Q: What does r2SCAN give for Ca6Au (P21/m)?
A: The formation energy is -0.27 eV/atom.

Q: What does r2SCAN+rVV10 give for rubidium hexahydroxostannate (No. 148)?
A: The density is 3.93 g/cm³, the energy above competing phases is -29 meV/atom and the cohesive energy is 3.90 eV/atom.

Task: estimate the r2SCAN result for ScAsO4 (I41/a).
Answer: density 4.93 g/cm³, energy above competing phases 10 meV/atom and cohesive energy 5.51 eV/atom

Task: estimate the r2SCAN result for cubic barium fluoride.
Answer: lattice thermal conductivity along a at 300 K by the Boltzmann equation in r2SCAN 7.97 W/(m K), lattice thermal conductivity along b at 300 K by the Boltzmann equation in r2SCAN 7.97 W/(m K), lattice thermal conductivity along c at 300 K by the Boltzmann equation in r2SCAN 7.97 W/(m K), free path beyond which half of the heat is carried at 300 K by the Boltzmann equation in r2SCAN 49.4 nm, mean lattice thermal conductivity with one isotope of each element at 300 K by the Boltzmann equation in r2SCAN 7.99 W/(m K) and share of the heat-carrying phonons' scattering that is by four-phonon collisions at 300 K by the Boltzmann equation in r2SCAN 8.6 %
In the lab, it shows a thermal conductivity of 0.109 W/(cm K) (single crystal, 305 K) and a thermal conductivity of 0.12 W/(cm K) (fluorite, single crystal, 273 K).

Q: What does DD-RSH-CAM with spin-orbit coupling give for Bi2 Ca4 O9 (No. 165)?
A: The computed band gap is 4.58 eV.

Task: estimate the HSE06 result for α-potassium carbonate.
Answer: computed band gap 5.23 eV

Task: estimate the HSE06+D3 result for Ag2 Ge1 Te3 (No. 36).
Answer: computed least direct gap 0.85 eV, density 6.25 g/cm³ and energy above competing phases 51 meV/atom

Q: What does r2SCAN+rVV10 give for the (0001) surface of LiGeSbTe3 (P3m1)?
A: The surface energy is 0.40 J/m2.

Task: estimate the HSE06 result for Bi2MgO6 (P42/mnm).
Answer: computed least direct gap 1.21 eV, computed band gap with spin-orbit coupling 1.26 eV, density 7.91 g/cm³ and energy above competing phases 54 meV/atom
When it is measured, the optical gap is 1.8 eV (diffuse reflectance).

Task: estimate the r2SCAN+DMFT at 600 K with a fixed double counting, paramagnetic, with an assumed rate for phonons result for Mn3 Pt1 (No. 194).
Answer: resistivity at 600 K by DMFT 137 μΩ cm and paramagnet's Seebeck coefficient at 600 K by DMFT -4 μV/K

Q: What does strained cells' stresses (r2SCAN) give for Ba4 Bi2 O1 (No. 107)?
A: The longitudinal modulus, as AMSET was given it is 58 GPa.

Task: estimate the r2SCAN+U result for Fe2 O5 Sr3 (No. 71).
Answer: density 5.18 g/cm³ and energy above competing phases 15 meV/atom

Task: estimate the r2SCAN result for TlUO3 (Pm-3m).
Answer: shear modulus 64 GPa and Young's modulus 169 GPa

Task: estimate the HSEsol result for Hg1 In4 Te3 (No. 13).
Answer: formation energy -0.26 eV/atom

Q: What does r2SCAN give for Hf3 Sc1 (No. 63)?
A: The bulk modulus is 95 GPa.

Q: What does G0W0@r2SCAN, with spin-orbit coupling where it matters, averaged at 300 K, over all directions give for BaSbO2Br (Cmcm)?
A: The mean hole mass by G0W0 is 2.788 mₑ.

Q: What does strained cells' levels (r2SCAN, without spin-orbit coupling) give for 2H-tin disulfide (No. 164) (temperature: 600, bands: hse06, carriers: holes, doping: 19)?
A: The holes' deformation potential is 2.7 eV.

Q: What does r2SCAN give for a (10-1)-oriented As1 Pd1 Sn1 surface (No. 14)?
A: The work function is 4.78 eV.

Q: What does r2SCAN+U give for F8 Ni3 Tl2 (No. 166)?
A: The volume is 16.2 Å³/atom.

Task: estimate the r2SCAN result for F6 In1 Ni1 (No. 2).
Answer: density 4.86 g/cm³, energy above competing phases 32 meV/atom and cohesive energy 3.86 eV/atom

Task: estimate the r2SCAN result for Co3 Fe2 Mn1 (No. 164).
Answer: formation energy -0.23 eV/atom

Task: estimate the r2SCANh result for wolframite indium tantalate.
Answer: computed least direct gap 5.37 eV, computed band gap with spin-orbit coupling 5.17 eV, density 8.30 g/cm³ and energy above competing phases -64 meV/atom

Q: What does r2SCAN give for Er2 Ni2 Sn1 (No. 127) (remark: 4f moments left out)?
A: The magnetic moment is 0.00 μB/atom.

Task: estimate the HSE06 result for Mo1 N2 Ti1 (No. 11).
Answer: computed band gap 0.00 eV

Q: What does r2SCAN's bands fitted to HSE06's (with spin-orbit coupling) give for As2 Ga4 Ge1 Te1 (No. 121)?
A: The band gap of the bands used, in HSE06 with spin-orbit coupling is 0.89 eV.

Task: estimate the r2SCAN+U result for Ca2 Mn1 O5 Ti1 (No. 46).
Answer: computed least direct gap 1.64 eV

Q: What does r2SCAN+U, with HSE06's ε∞ give for Al3 Cr1 O6 (No. 146)?
A: The highest vibration at Γ, with the longitudinal shift is 861 cm⁻¹.

Q: What does r2SCAN give for the (112) surface of CoSn2 (I4/mcm)?
A: The work function is 4.44 eV.

Task: estimate the r2SCAN result for spinel cadmium chromium sulfide.
Answer: depth of absorption at 30.4 nm by TDDFT 58.5 nm, depth of absorption at 58.4 nm by TDDFT 11.6 nm, reflectance at 30.4 nm by TDDFT 0.15 % and reflectance at 58.4 nm by TDDFT 12.0 %

Task: estimate the HSE06 result for B2 Ba3 O12 Ti3 (No. 189).
Answer: computed band gap 3.73 eV

Q: What does an optimally tuned hybrid (PBE-based, with a spin-orbit correction) give for Cu3PS4 (Pmn21)?
A: The computed excess of the least direct gap over the band gap, by the optimally tuned hybrid is 0.11 eV.

Task: estimate the r2SCAN+rVV10 result for a (0001)-oriented Ag3 Cs2 P2 Rb1 surface (No. 166).
Answer: surface energy 0.29 J/m2